According to DFT-HSE06, interstitial hydrogen in amorphous indium zinc oxide (In:Zn = 1:1) (realization no. 2 of the 162-atom cell, electron chemical potential at the CBM, atomic reference ½H2) (remark: a learned potential made the glass; the activation energy is too high, to judge by measurements) has a ΔEf(min) + ΔEm(long-range) for charge state +1 of -0.14 eV.
According to r2SCAN+rVV10, a 5-atom Ag cluster on TiN(111), with a full layer of F in the places of the next N (unreacted with the surface) (remark: this method missed its lab check; a larger cell may hold a lower, longer shape; an idealized termination) has an energy of the heaped or upright form less the flat-lying form of 0.10 eV.